Calculated properties

| compound | space group | theory | largest longitudinal e [C/m²] | largest longitudinal d [pC/N] | largest shear d [pC/N] | size of hydrostatic d [pC/N] | largest longitudinal g [mV m/N] | largest thickness coupling k2 [%] |
|---|---|---|---|---|---|---|---|---|
| zirconium titanium platinum antimonide Zr2TiPt4Sb4 | #121 | r2SCAN | 0.08 | 0.7 | 1.5 | 0.0 | 4.0 | 0.0 |